Calculated properties

Mo3Cu (space group Pm-3n) was studied in MACE-MPA-0 (machine-learned potential), where its G_Hill equals 97.27 GPa, its modulus of elasticity (Hill average) equals 262.4 GPa, its single-crystal elastic constant C11 equals 467.4 GPa, its single-crystal elastic constant C12 equals 200.7 GPa, its single-crystal elastic constant C44 equals 78.60 GPa and its Poisson's ratio from the Hill-averaged bulk and shear moduli equals 0.349. Rb4H3I (space group #221) was studied in GGA-PBEsol, where its ε_∞ (isotropic average) equals 2.837, its orientationally averaged refractive index in the long-wavelength limit equals 1.684 and its signed birefringence (n_ε − n_ω) equals 0.000. SiO2 (space group Pna21) was studied in GGA-PBEsol, where its min. optical phonon freq. at Γ (imag. as negative) equals 95.00 cm⁻¹, its lattice thermal conductivity at 300 K, averaged over x, y and z equals 5.948 W/m·K and its mean phonon thermal conductivity κ_ph at 300 K, excluding phonon-isotope scattering equals 5.957 W/m·K. Experimentally, SiO2 (amorphous, fused quartz glass) has a thermal conductivity of 1.4 W/(m K). Within r²SCAN, NaInHfF6 (space group #149) is found to have a mass per unit volume of 4.321 g/cm3, a ⟨d_NN⟩ of 2.124 Å, an a of 5.851 Å and a mean Hf-site bond distance (CN = 6) of 2.007 Å. Within optB88-vdW, MgZn3Se3Te (space group #160) (remark: doubtful: it includes the strain energy of another functional's geometry) is found to have an enthalpy of formation of -0.78 eV/atom. Within LDA, Ti3Co2Ni3 (space group #189) (remark: doubtful: it includes the strain energy of another functional's geometry) is found to have an enthalpy of formation of -0.37 eV/atom. SiC (space group Pnnm) was studied in r²SCAN, where its theoretical bandgap energy equals 0.54 eV. In experiments on SiC (phase not stated), the band gap is 3.26 eV. Cs3PS3 (space group #160) (+0.75% uniaxial strain parallel to [1-100]) was studied in DD-RSH-CAM, where its theoretical bandgap energy equals 4.30 eV.